Computed values

Si3Ge3N8 in Pm by MACE-MPA-0+D3(BJ) (machine-learned potential) -> volume 11.4 Å³/atom
MoS$_{8}$Ta$_{4}$ in P$\bar{3}$m1, No. 164, +1.5% axial strain in the [0001] direction by PBE+D3(BJ) -> lattice constant a 3.278 Å, lattice constant c 24.37 Å, density 7.884 g/cm³, mean distance to the nearest neighbour 2.464 Å, shortest distance from Ta to its first shell of neighbours 2.459 Å, longest distance from Ta to its first shell of neighbours 2.476 Å